A neutral H interstitial in HfGeO4 in Cmmm (24-atom cell) was studied in DFT (LDA), where its maximum host-atom displacement equals 0.249 Å.
Within DFT-PBEsol, a neutral O interstitial in KLiTa2O6 in R3 (30-atom cell) is found to have a maximum host-atom displacement of 1.036 Å.
A neutral native sulfur interstitial in monoclinic NbPdS$_{6}$Ta in Cm (27-atom simulation cell) was studied in PBE+D3(BJ), where its maximum host-atom displacement equals 0.201 Å.
Within DFT-r2SCAN, a neutral O interstitial in HfTaNbC3 in I4mm (30-atom cell) is found to have a maximum host-atom displacement of 0.361 Å.
A neutral native sulfur interstitial in trigonal BeCdS$_{4}$Zn$_{2}$ in P3m1 (32-atom simulation cell) was studied in DFT-PBEsol, where its maximum host-atom displacement equals 1.116 Å.
Within DFT-PBEsol, a neutral O interstitial in NbSi2 in P3212 (27-atom cell) is found to have a maximum host-atom displacement of 0.432 Å.
The neutral copper interstitial in trigonal MgO$_{2}$Zn in P3m1 (36-atom simulation cell) was studied in DFT-PBEsol, where its maximum host-atom displacement equals 1.109 Å.
A neutral oxygen monovacancy (4-fold site) in cubic Hf$_{3}$O$_{8}$Ti in P$\bar{4}$3m (24-atom simulation cell) was studied in DFT-PBEsol, where its maximum host-atom displacement equals 0.138 Å.
A neutral native carbon interstitial in orthorhombic C$_{3}$Ta$_{2}$Zr in Pmmm (24-atom simulation cell) was studied in DFT-PBE, where its maximum host-atom displacement equals 0.609 Å.
Within DFT-PBEsol, the neutral nitrogen interstitial in cubic O$_{2}$Ru in Pa$\bar{3}$ (24-atom simulation cell) is found to have a maximum host-atom displacement of 0.692 Å.
Within DFT-PBE, a neutral W interstitial in WO3 in P4/nmm (32-atom cell) is found to have a maximum host-atom displacement of 0.581 Å.
Within DFT-PBE, the neutral hydrogen interstitial in tetragonal Nb$_{5}$Sb$_{4}$ in I4/m (27-atom simulation cell) is found to have a maximum host-atom displacement of 0.072 Å.
Within DFT-PBE, the neutral hydrogen interstitial in double perovskite Ba$_{2}$MgO$_{6}$W (30-atom simulation cell) is found to have a maximum host-atom displacement of 0.170 Å.
H_i (q = 0) in WMo2ReS8 in #25 (24-atom supercell) was studied in PBE+D3(BJ), where its maximum host-atom displacement equals 0.088 Å.
Within DFT-PBEsol, a neutral native gallium interstitial in trigonal Cu$_{2}$GaO$_{4}$Sc in P$\bar{3}$m1 (32-atom simulation cell) is found to have a maximum host-atom displacement of 1.695 Å.
A neutral native phosphorus interstitial in CuAu-ordered AsGa$_{2}$P in P$\bar{4}$m2 (32-atom simulation cell) was studied in DFT-PBEsol, where its maximum host-atom displacement equals 1.093 Å.
Within DFT-r2SCAN, a neutral fluorine interstitial defect (F_i) in layered lithium cobalt oxide in R-3m, No. 166 (28-atom supercell) is found to have a maximum host-atom displacement of 0.490 Å.
The neutral oxygen interstitial in monoclinic Hf$_{2}$Se$_{3}$Te in P2$_{1}$/m (24-atom simulation cell) was studied in PBE+D3(BJ), where its maximum host-atom displacement equals 0.838 Å.
A neutral H interstitial in β-Si3N4 in P63/m (28-atom cell) was studied in DFT-PBEsol, where its maximum host-atom displacement equals 0.249 Å.
A neutral C interstitial in MnGa4 in Im-3m (30-atom cell) was studied in DFT-PBEsol, where its maximum host-atom displacement equals 0.132 Å.
A neutral native selenium interstitial in trigonal Hf$_{3}$S$_{5}$Se in P3m1 (36-atom simulation cell) was studied in r2SCAN+D3(BJ) (remark: doubtful: the cell, or its vacuum, may be too small for this result), where its maximum host-atom displacement equals 1.161 Å.
Within DFT-r2SCAN, a neutral N interstitial in beta-MoB2 in R-3m (24-atom cell) is found to have a maximum host-atom displacement of 0.358 Å.
Within DFT-r2SCAN, the neutral hydrogen interstitial in AlN (48-atom simulation cell) is found to have a maximum host-atom displacement of 0.039 Å.
Within DFT-PBEsol, a neutral oxygen monovacancy (site 2 of 3) in orthorhombic tridymite (O$_{2}$Si) in C222$_{1}$ (36-atom simulation cell) (remark: doubtful) is found to have a maximum host-atom displacement of 0.951 Å.
Within DFT-PBE, the neutral oxygen interstitial in cubic Ge$_{5}$N$_{8}$Si in F$\bar{4}$3m (28-atom simulation cell) is found to have a maximum host-atom displacement of 0.462 Å.
The neutral lithium interstitial in monoclinic La$_{5}$O$_{9}$Y in Cm (30-atom simulation cell) was studied in DFT-PBEsol, where its maximum host-atom displacement equals 0.236 Å.
Within DFT-PBEsol, a neutral native nickel interstitial in cubic CoNi$_{3}$Si$_{8}$ in Pm$\bar{3}$m (24-atom simulation cell) is found to have a maximum host-atom displacement of 0.060 Å.
A neutral native hydrogen interstitial in orthorhombic HNaO in Pbcm (24-atom simulation cell) was studied in DFT-PBEsol, where its maximum host-atom displacement equals 1.384 Å.
Within rev-vdW-DF2, a neutral Te interstitial in GeSb2Se2Te2 in R3m (28-atom cell) is found to have a maximum host-atom displacement of 1.251 Å.
Within DFT-PBEsol, a neutral F interstitial in GaSc3N4 in P-43m (32-atom cell) is found to have a maximum host-atom displacement of 0.241 Å.
Within DFT-PBEsol, the neutral hydrogen interstitial in rhombohedral AlBiO$_{3}$ in R3c (40-atom simulation cell) is found to have a maximum host-atom displacement of 0.190 Å.
A neutral Re interstitial in Re3MoO12 in P4/mmm (32-atom cell) was studied in DFT-r2SCAN, where its maximum host-atom displacement equals 0.690 Å.